DFT results

[PBEsol on HSE06 geometries] h-boron nitride, B–B defect pair (B_N–B_N), at the measured lattice, charge -1, spin 1/2, about Cs symmetry, nucleus: B with 2 N at 1.43 to 1.44 Å and 1 B at 1.60 Å, 1.6 Å from the atom with the most spin, mean of 2 alike: a_iso(¹¹B) = 13.9 MHz, A_dip(¹¹B) (A∥ = A_iso + 2A_dip) = 5.11 MHz, C_Q(¹¹B) = 3.95 MHz, Voronoi spin population of the atom = 0.071 electrons